Calculated properties

ordered MgZnSn₀.₅Si₀.₅O₄ [Imm2] | DFT (PBEsol) | energy of mixing from MgZnSnO4 and MgZnSiO4 in the Imma structure: 27.30 meV/atom